First-principles data

ωB97M-V//ωB97X-D3(BJ) run on gas-phase dissociative ionization e⁻ + ZrCp(NH2) → Zr(NH2) + Cp⁺ + 2 e⁻ (remark: not checked against measurements; a ground state's spin is unsure) finished: E_th (thermochemical, 0 K) = 12.76 eV
PBE0-D3(BJ)//ωB97X-D3(BJ) run on gas-phase dissociative electron attachment e⁻ + GaMe2(O2CH) → GaMe2⁻ + O2CH (remark: not checked against measurements) finished: E_th (thermochemical, 0 K) = 3.99 eV
r2SCAN-D4//ωB97X-D3(BJ) run on the gas-phase dissociative ionization e⁻ + BH2(NH3) → BH2⁺ + NH3 + 2 e⁻ (remark: not checked against measurements) finished: E_th (thermochemical, 0 K) = 9.96 eV
CCSD(T)//ωB97X-D3(BJ) run on the gas-phase dissociative ionization e⁻ + Mo(CO)2(PH3) → Mo(CO)2⁺ + PH3 + 2 e⁻ (remark: not checked against measurements; some of this molecule's thresholds have a large triples correction) finished: E_th (thermochemical, 0 K) = 8.79 eV
B2GP-PLYP-D3(BJ)//ωB97X-D3(BJ) run on gas-phase dissociative ionization e⁻ + ZrF4(SMe2) → ZrF4⁺ + Me2S + 2 e⁻ (remark: not checked against measurements) finished: E_th (thermochemical, 0 K) = 14.84 eV
r2SCAN-D4//ωB97X-D3(BJ) run on electron-induced loss of a singly charged chlorine cation from gas-phase NF2Cl leaving neutral NF2 and 2 free electrons (remark: not checked against measurements) finished: E_th (thermochemical, 0 K) = 14.47 eV
r2SCAN-D4//ωB97X-D3(BJ) run on the gas-phase dissociative ionization e⁻ + InCl3 → InCl2 + Cl⁺ + 2 e⁻ (remark: not checked against measurements) finished: E_th (thermochemical, 0 K) = 16.63 eV
ωB97M-V//ωB97X-D3(BJ) run on gas-phase dissociative ionization e⁻ + InCp → In⁺ + Cp + 2 e⁻ (remark: not checked against measurements) finished: E_th (thermochemical, 0 K) = 8.92 eV